When Tl2Ni3F8 (C2/m, monoclinic) is calculated with r2SCAN+U, the average QTAIM atomic volume of Tl is 32.5 Å3, the average QTAIM atomic volume of Ni is 9.0 Å3 and the average QTAIM atomic volume of F is 14.2 Å3.
When Er5Ni3Al3Ge4 (Pmmn, orthorhombic) is calculated with r2SCAN, the average QTAIM atomic volume of Er is 15.7 Å3, the average QTAIM atomic volume of Ni is 18.1 Å3, the average QTAIM atomic volume of Al is 13.6 Å3 and the average QTAIM atomic volume of Ge is 23.9 Å3.